DFT results

Task: estimate the mBJ result for rhombohedral Mg3ZnSn2O8 in R-3m, rhombohedral (remark: doubtful).
Answer: mh* (harmonic average over directions) 2.190 m0

Task: estimate the DFT (PBE) result for theta-Al2O3 in C2/m, monoclinic (+0.8% biaxial strain in the (001) plane).
Answer: mh* (harmonic average over directions) 4.103 m0, ΔE vs. the undeformed cell 1.470 meV atom⁻¹ and mean in-plane stress σ∥ (positive = tensile) 3.062 GPa

Q: What does WC give for a sheet of WMoO6?
A: The mh* (harmonic average over directions) is 1.226 m0.

Q: What does r2SCAN meta-GGA give for cubic PbSrTi2O6 in Fm-3m, cubic (remark: doubtful)?
A: The mh* (harmonic average over directions) is 1.031 m0.

Task: estimate the DFT (PBE) result for tetragonal KInSe2 in I-42d, tetragonal (-2% biaxial strain in the (001) plane).
Answer: mh* (harmonic average over directions) 0.729 m0, ΔE vs. the undeformed cell 2.627 meV atom⁻¹ and mean in-plane stress σ∥ (positive = tensile) -0.583 GPa

Q: What does DFT (PBEsol) give for tetragonal Ca2CrO2Cl2 in I4/mmm, tetragonal (remark: not the ground state)?
A: The mh* (harmonic average over directions) is 1.780 m0.

Q: What does DFT (PBE) give for baddeleyite-type HfO2 (-3% biaxial strain in the (100) plane) (remark: doubtful)?
A: The mh* (harmonic average over directions) is 2.680 m0.

Task: estimate the DFT (PBEsol) result for rhombohedral In3GaO6 in R3, rhombohedral (-2.4% biaxial strain in the (11-20) plane) (remark: doubtful).
Answer: mh* (harmonic average over directions) 1.456 m0

Task: estimate the DFT (PBE) result for Cd3ZnS4 in Pm (+1% biaxial strain in the (001) plane).
Answer: mh* (harmonic average over directions) 0.333 m0

Q: What does optB88-vdW give for trigonal Se in P3221 (-2% uniaxial strain along [0001])?
A: The mh* (harmonic average over directions) is 0.292 m0, the ΔE vs. the undeformed cell is 1.854 meV atom⁻¹ and the σ (uniaxial, tension positive) is -1.122 GPa.
Experimentally, unstrained Se (trigonal, P3121) has a hole mass of 1.4 m_e (density-of-states).

Task: estimate the DFT (PBE) result for tetragonal SrCaMoWO8 in I-4, tetragonal (+2% biaxial strain in the (001) plane) (remark: doubtful).
Answer: mh* (harmonic average over directions) 2.721 m0

Task: estimate the LAK result for trigonal ScInYN3 in P-3m1, trigonal.
Answer: mh* (harmonic average over directions) 0.462 m0

Task: estimate the DFT (PBEsol) result for monoclinic Ba2TiOF6 in Cc, monoclinic (remark: doubtful).
Answer: mh* (harmonic average over directions) 1.502 m0

Task: estimate the DFT (PBE) result for Ca2YNbO6 in Cc (remark: doubtful).
Answer: mh* (harmonic average over directions) 4.208 m0

Task: estimate the vdW-DF2 result for Ga5AlP5As in Cm.
Answer: mh* (harmonic average over directions) 0.235 m0

Task: estimate the RPBE result for Y2Sc2InN5 in R3m (-0.75% uniaxial strain along [0001]).
Answer: mh* (harmonic average over directions) 0.585 m0

Q: What does r²SCAN+rVV10 give for In4P3As in Amm2?
A: The mh* (harmonic average over directions) is 0.153 m0.

Task: estimate the PBE+D3(BJ) result for rhombohedral Ga7PAs6 in R3m, rhombohedral (-2.4% biaxial strain in the (0001) plane).
Answer: mh* (harmonic average over directions) 0.099 m0

Q: What does DFT (PBEsol) give for orthorhombic ScTaO4 in Cmmm, orthorhombic?
A: The mh* (harmonic average over directions) is 2.125 m0, the Voigt–Reuss–Hill shear modulus is 95.19 GPa and the isotropic Young's modulus in the Voigt–Reuss–Hill (VRH) scheme is 247.0 GPa.

Task: estimate the r2SCAN meta-GGA result for cubic HAlO2 in Pa-3, cubic (+2.4% uniaxial strain along [001]).
Answer: mh* (harmonic average over directions) 1.128 m0, ΔE vs. the undeformed cell 4.814 meV atom⁻¹ and σ (uniaxial, tension positive) 9.283 GPa

Q: What does SCAN give for orthorhombic Ge2ZrHfO6 in Amm2, orthorhombic (on the lattice of Ge2ZrTiO6)?
A: The mh* (harmonic average over directions) is 0.761 m0.

Q: What does RPBE+D3 give for a sheet of ZnSnBr6 (+2% biaxial strain in its plane) (remark: doubtful: the differences between the cells may be largely numerical noise or rounding)?
A: The mh* (harmonic average over directions) is 2.335 m0.

Task: estimate the DFT (PBE) result for orthorhombic Ta2O5 in Pmmn, orthorhombic (+3% uniaxial strain along [001]).
Answer: mh* (harmonic average over directions) 2.215 m0

Q: What does DFT (PBE) give for monoclinic SnSiO4 in P2_1, monoclinic (+4.5% uniaxial strain along [010]) (remark: doubtful)?
A: The mh* (harmonic average over directions) is 4.059 m0.

Task: estimate the DFT (PBEsol) result for GaAl7As4Sb4 in Cm (-1.5% biaxial strain in the (100) plane).
Answer: mh* (harmonic average over directions) 0.205 m0, ΔE vs. the undeformed cell 5.141 meV atom⁻¹ and mean in-plane stress σ∥ (positive = tensile) -2.135 GPa

Q: What does PBE+D3 give for orthorhombic Ge3Si3N8 in Imm2, orthorhombic (+1.5% biaxial strain in the (001) plane)?
A: The mh* (harmonic average over directions) is 0.726 m0.

Q: What does DFT (PBEsol) give for SiGeP2O in P21 (+1% biaxial strain in the (010) plane)?
A: The mh* (harmonic average over directions) is 0.712 m0, the ΔE vs. the undeformed cell is 1.110 meV atom⁻¹ and the mean in-plane stress σ∥ (positive = tensile) is 1.073 GPa.

Task: estimate the WC result for orthorhombic Na2PtO3 in Fddd, orthorhombic (-3% biaxial strain in the (001) plane, other dimensions held).
Answer: mh* (harmonic average over directions) 1.928 m0

Q: What does r2SCAN meta-GGA give for monoclinic LaY2LuO6 in Pm, monoclinic (remark: doubtful)?
A: The mh* (harmonic average over directions) is 1.182 m0.

Q: What does PBE+D4 give for Mg2TlAlI8 in Cmmm?
A: The mh* (harmonic average over directions) is 0.463 m0.

Q: What does DFT (PBE) give for BiSbO4 in I41/a?
A: The mh* (harmonic average over directions) is 1.497 m0.

Q: What does r2SCAN meta-GGA give for SrAl2HfO6 in P4/mmm (at 6 GPa)?
A: The mh* (harmonic average over directions) is 0.855 m0.